Computed values

Q: What does r²SCAN give for YNiAl3 (space group Pnma) (remark: +4.21 eV on another face)?
A: The r2SCAN-calculated ΔΔE_ads(C − O) is 3.98 eV.